We ran LDA on the (001) facet of Au4Si [#20] (11.7 Å thick) and found that its near-Fermi-level density of states (DOS, window half-width ≈ 0.2 eV) is 0.300 states/eV per atom.
When Mo3V2Nb4 [#164] is calculated with HISS, the near-Fermi-level density of states (DOS, window half-width ≈ 0.2 eV) is 0.862 states/eV per atom.
When the (110) surface of Ti3Al7 [C2/m] (7.5 Å film) is calculated with r²SCAN, the near-Fermi-level density of states (DOS, window half-width ≈ 0.2 eV) is 0.466 states/eV per atom.
When the (110) surface of MgIr2In [Fm-3m] (11.1 Å film) is calculated with r²SCAN (remark: doubtful), the near-Fermi-level density of states (DOS, window half-width ≈ 0.2 eV) is 0.415 states/eV per atom.